[DFT (PBEsol)] Rb4HI3 in Pm-3m: hole effective mass m_h* harmonically averaged over directions = 5.316 m_0, G_VRH = 5.59 GPa, VRH Young's modulus = 14.36 GPa, Γ-point frequency of the computational cell's topmost phonon branch = 173.1 1/cm, Poisson's ratio (Voigt–Reuss–Hill average) = 0.284, polycrystalline longitudinal elastic wave velocity v_l = 2.379 km s⁻¹